Simulation summary

Ta$_2$Ni$_3$Zn (P6$_3$/mmc, no. 194) / SevenNet-0 (machine-learned potential) / G$_H$ 29.52 GPa / isotropic Young's modulus in the Voigt–Reuss–Hill (VRH) scheme 84.01 GPa / elastic stiffness coefficient c$_{11}$ 256.0 GPa / elastic stiffness coefficient c$_{12}$ 164.7 GPa / elastic stiffness coefficient c$_{13}$ 132.7 GPa / elastic stiffness coefficient c$_{33}$ 267.2 GPa
PbSbO2I (Cmcm) / r2SCAN / G$_H$ 24.10 GPa / isotropic Young's modulus in the Voigt–Reuss–Hill (VRH) scheme 61.70 GPa / Poisson's ratio from the Hill-averaged bulk and shear moduli 0.280 / v$_L$ (polycrystal) 3.288 km s⁻¹ / aggregate shear-wave velocity V$_S$ 1.818 km s⁻¹ / θ$_D$^el 214.5 K